Computed values

- monoclinic HfO2 in No. 14, S_O–Sc_Hf center, charge -1, on the O site with 3 Hf at 2.04 to 2.14 Å, atom: S with 1 Sc at 2.35 Å, 4 Hf at 2.37 to 3.15 Å and 8 O at 2.72 to 3.03 Å, part of the defect: PBEsol ΔSCF on r²SCAN geometries (remark: such values missed their lab check, which had only other elements) S 2p XPS chemical shift vs. S on the O site (q = 0) -0.40 eV
- zinc-blende ZnS, Va_Zn center, charge -2, atom: S with 3 Zn at 2.26 Å, 2.2 Å from the defect: r²SCAN ΔSCF (remark: such values missed their lab check, which had only other elements) change in sulfur 2p binding energy from its perfect-crystal value -1.61 eV, initial-state S 2p binding-energy shift with respect to the pristine crystal -1.65 eV, final-state contribution to the S 2p core-level shift relative to the perfect crystal 0.04 eV